AgIn₂Sn₂ (I4/mmm) by optB88-vdW -> lowest optical phonon at the zone centre (negative if imaginary) 26.81 cm⁻¹